DFT results

| crystal | symmetry | system | theory | remark | result |
|---|---|---|---|---|---|
| titanium trialuminide | I4/mmm | D0₂₂, (010)[100] shear, other stress components relaxed | GGA-PBEsol | the same calculation in r2SCAN missed its lab check | theoretical strength in shear τ<sub>th</sub> (first local maximum of the Cauchy stress) 20.9 GPa |
| bare β-Si3N4(0001) | - | W atom (in F3W; bonded to 3 F, and to 3 N of the surface) of the adsorbed product of the step WF5* → WF4* + F* (earlier: WF6 dissociates at its bond to F), coverage 0.67 per nm² | r²SCAN+rVV10 | the surface is metastable, as it has a lower form; the product may have lower forms | minimum W–F bond length 1.87 Å; maximum W–F bond length 2.47 Å; shortest W–N_surf bond distance 1.93 Å; maximum W–N bond distance to the substrate 2.00 Å; height h above the top non-H atom of the adsorbate-free slab 0.6 Å |
| O vacancy near the interface of Hf<sub>0.5</sub>Zr<sub>0.5</sub>O<sub>2</sub>/SiO<sub>2</sub> on Si(001) | - | 0.1 Å into the amorphous Hf0.5Zr0.5O2 from interface 2, the first interface of SiO2 with Hf0.5Zr0.5O2, at a site bonded to 1 Si + 2 Zr | HSE | one site in one model; one charge is only metastable; the glass itself may hold the carrier; not converged with the cell's size; this method missed its lab check | vertical (Franck–Condon) transition level from charge state -1 to 0, above E<sub>V</sub> of Si 0.23 eV; Franck-Condon relaxation energy in charge state 0 after the vertical transition from -1 1.05 eV; offset ΔQ of the potential energy minima in the configuration coordinate diagram, 0/-1 3.8 amu^½ Å |
| α-cristobalite SiO<sub>2</sub>(101) with a single-silanol density of 4.9 nm⁻² | - | band of the C-C stretch of CH bonded to two C and Ru (mixed with the bend of CH bonded to two C and Ru; C-C stretch of CH2 bonded to two C; the higher in wavenumber of 2 such; one mode per cell) at the reacting site before the step O-Ru(EtCp)* + N2H4 → O-Ru(NHNH2)* + EtCpH (earlier: Ru(EtCp)(dmpd) binds at O-H and loses dmpd as Hdmpd; dmpd = 2,4-dimethylpentadienyl), simulation cell of 1.6 nm² | rev-vdW-DF2 | - | average interatomic distance in the bonds that stretch 1.444 Å |